Computed values

Within r2SCAN meta-GGA, monoclinic Cu2La2O5 (C2/c) is found to have a conduction-band effective mass of 7.80 m₀.
Within r²SCAN+rVV10, CsPbYO3 (P21/m) is found to have a conduction-band effective mass of 1.30 m₀.
alpha-Ge3N4 was studied in r2SCAN meta-GGA, where its conduction-band effective mass equals 0.27 m₀.
Within r2SCAN meta-GGA, rhombohedral AlAgSiO4 (R3c) is found to have a conduction-band effective mass of 0.63 m₀.
Rb2Mn3O4 (C2/c) was studied in r²SCAN+U, where its conduction-band effective mass equals 0.42 m₀.
Within r²SCAN+rVV10, rhombohedral ordered Cd0.8Zn0.2Te (R3m) is found to have a conduction-band effective mass of 0.11 m₀.
Within r²SCAN+rVV10, monoclinic C4H7BF2N2O2 (P2_1/c) is found to have a conduction-band effective mass of 12.00 m₀.
Within r2SCAN meta-GGA, monoclinic Sc2Na2TeS6 (C2/m) is found to have a conduction-band effective mass of 2.30 m₀.
Within r²SCAN+U, tetragonal VEuSrO2Br2 (I4mm) is found to have a conduction-band effective mass of 0.85 m₀.
Within r²SCAN+U, orthorhombic FrFePO4·6H2O (Imm2) is found to have a conduction-band effective mass of 0.48 m₀.
hexagonal AlFeCe3S7 (P6_3) was studied in r2SCAN meta-GGA, where its conduction-band effective mass equals 8.70 m₀.
Y2HgO4 (C2/m) was studied in r2SCAN meta-GGA, where its conduction-band effective mass equals 1.40 m₀.
tetragonal Ca2K3H7 (I4/mmm) was studied in r2SCAN meta-GGA, where its conduction-band effective mass equals 0.85 m₀.
Within r²SCAN+rVV10, monoclinic Ag2Y3KSe6 (C2/m) is found to have a conduction-band effective mass of 0.70 m₀.
triclinic RhPbRb2Cl8 (P-1) was studied in r²SCAN+rVV10, where its conduction-band effective mass equals 3.10 m₀.
Rb2Gd4Cu4S9 (C2/m) was studied in r2SCAN meta-GGA, where its conduction-band effective mass equals 0.86 m₀.
monoclinic Fe2PbCl8 (C2/m) was studied in r²SCAN+U+rVV10, where its conduction-band effective mass equals 20.00 m₀.
K3TiV2O8 (C2/m) was studied in r²SCAN+U, where its conduction-band effective mass equals 1.50 m₀.
Within r²SCAN+rVV10, monoclinic C6N4S2Cl2 (P2_1/c) is found to have a conduction-band effective mass of 2.00 m₀.
monoclinic C2H8N10O4 (P2_1/c) was studied in r²SCAN+rVV10, where its conduction-band effective mass equals 11.00 m₀.
Within r²SCAN+rVV10, C10H10N8O6S (C2/c) is found to have a conduction-band effective mass of 3.50 m₀.
tetragonal AlMoO9P2 (P4/ncc) was studied in r²SCAN+U, where its conduction-band effective mass equals 6.20 m₀.
monoclinic TiSrBaSe4 (P2_1/m) was studied in r²SCAN+rVV10, where its conduction-band effective mass equals 1.60 m₀.
Within r²SCAN+rVV10, monoclinic ordered GeTe0.75S0.25 (P2/c) is found to have a conduction-band effective mass of 0.14 m₀.